Simulation summary

We ran r²SCAN on the neutral In vacancy (V(In)) (next to 4 As) in Al3As4In3N2 [P3m1, #156] (36-atom supercell) and found that its density of states within about 0.4 eV of the Fermi level is 0.213 states/eV per atom.
We ran r2SCAN-L on the neutral Mo vacancy (Vac(Mo)) in FeMoV6 [P4/mmm, #123] (32-atom supercell) and found that its density of states within about 0.4 eV of the Fermi level is 1.159 states/eV per atom.
When Hf substituting for Zr in K2ZrTaO6 [Fm-3m] (1 in 4) is calculated with r²SCAN, the density of states within about 0.4 eV of the Fermi level is 0.479 states/eV per atom.
When NbIr7 [Fm-3m] is calculated with MGGAC, the density of states within about 0.4 eV of the Fermi level is 0.697 states/eV per atom.
We ran HSE03 on a Cl-on-S substitution (Cl(S)) in 2H-S2Ta [P6_3/mmc, #194] (1 of 16 replaced) (remark: doubtful: the cells may differ in a second way, such as a distortion that only some of them made, so their differences needn't come from the stated change) and found that its density of states within about 0.4 eV of the Fermi level is 0.411 states/eV per atom.
When GeSi6C [Amm2] is calculated with mBEEF, the density of states within about 0.4 eV of the Fermi level is 0.073 states/eV per atom.
When a Pd-on-Cu substitution (Pd(Cu)) (site 2 of 2) in Cu3Pt [I4/mmm, #139] (1 of 24 replaced) is calculated with mBEEF, the density of states within about 0.4 eV of the Fermi level is 0.413 states/eV per atom.
When O3VYb (Pnma) is measured, the ordered moment is 1.2 μB (distorted perovskite, for V, 4.2 K, neutron diffraction). When perovskite O3VYb is calculated with r²SCAN (remark: 4f moments left out), the density of states within about 0.4 eV of the Fermi level is 0.326 states/eV per atom, the spin polarisation near the Fermi level is 97.95 % and the largest spin moment on one atom is 1.041 μB.
When a Nb-on-Cr substitution (Nb(Cr)) in CrMn3V4 [P4/mmm, #123] (1 of 4 replaced) is calculated with r2SCAN+rVV10 (remark: doubtful: the average over energy may be far from the value at the Fermi level itself, and can even change the other way), the density of states within about 0.4 eV of the Fermi level is 0.533 states/eV per atom.
When the neutral Pt vacancy (Vac(Pt)) in CoPtRuV [Pmmm, #47] (32-atom supercell) is calculated with PBEsol, the density of states within about 0.4 eV of the Fermi level is 0.936 states/eV per atom.
When Al9BaPd2 [P6/mmm, #191] is calculated with OFR2, the density of states within about 0.4 eV of the Fermi level is 0.352 states/eV per atom.
When a Ga-on-Al substitution (Ga(Al)) (11-fold site) in Al4CrPt2 [C2/m, #12] (1 of 24 replaced) is calculated with r²SCAN, the density of states within about 0.4 eV of the Fermi level is 0.178 states/eV per atom, the net spin moment of the cell is 0.023 μB and the largest spin moment on one atom is 3.327 μB.
We ran HSE06 on an Os-on-Fe substitution (Os(Fe)) in CoFeScSi2 [I-4m2, #119] (1 of 5 replaced) and found that its density of states within about 0.4 eV of the Fermi level is 0.322 states/eV per atom.
When Cu2GePdSe4 [I-42m, #121] is calculated with r2SCAN+rVV10, the density of states within about 0.4 eV of the Fermi level is 0.556 states/eV per atom.
When a Mo-on-Ru substitution (Mo(Ru)) in IrRuSi2Sr [I-4m2, #119] (1 of 5 replaced) is calculated with LDA, the density of states within about 0.4 eV of the Fermi level is 0.441 states/eV per atom.
We ran PBEsol on a Hf-on-Nb substitution (Hf(Nb)) in AlCu3Nb2 [P6_3/mmc, #194] (1 of 12 replaced) and found that its density of states within about 0.4 eV of the Fermi level is 1.085 states/eV per atom, its largest spin moment on one atom is 0.000 μB and its spin polarisation near the Fermi level is -0.70 %.
When a neutral Mn-on-Fe antisite (next to 3 Co, 6 Fe and 3 Mn) in MnFe4Co [P3m1] (54-atom cell) is calculated with PBEsol, the density of states within about 0.4 eV of the Fermi level is 1.344 states/eV per atom.
We ran HSE06 on Ti4CdAg [Pmmn] and found that its density of states within about 0.4 eV of the Fermi level is 0.549 states/eV per atom.
We ran r2SCAN+SOC on neutral antisite Si on the Ge sublattice (Si(Ge)) (site 5 of 7) in CGe7Si4 [Cm, #8] (36-atom supercell) and found that its density of states within about 0.4 eV of the Fermi level is 0.063 states/eV per atom.
We ran LDA on AuHf3Sb2Zr3 [P31m, #157] and found that its density of states within about 0.4 eV of the Fermi level is 0.680 states/eV per atom.
We ran r²SCAN on the neutral Pt vacancy (V(Pt)) (4-fold site) in Ge4PdPt3Y2 [P-4m2, #115] (30-atom supercell) and found that its density of states within about 0.4 eV of the Fermi level is 0.461 states/eV per atom.
When a C-on-N substitution (C(N)) (next to 4 Ti and 2 Zr) in HfN6Ti3Zr2 [P2/m, #10] (1 of 12 replaced) is calculated with HSE06, the density of states within about 0.4 eV of the Fermi level is 0.308 states/eV per atom.
When the neutral Al vacancy (V(Al)) in AlCu2Ti3 [P4/mmm, #123] (24-atom supercell) is calculated with AM05, the density of states within about 0.4 eV of the Fermi level is 1.248 states/eV per atom.
We ran HISS on a Ta-on-Ti substitution (Ta(Ti)) in HfMoSi6Ti [P2, #3] (1 of 4 replaced) and found that its density of states within about 0.4 eV of the Fermi level is 0.205 states/eV per atom.